Simulation summary

r2SCAN+D3(BJ) gives rhombohedral carbonyl sulphide (R3m, No. 160) (at 1.5 GPa) a lowest optical phonon frequency at Γ (imaginary shown as negative) of 136.5 cm^-1.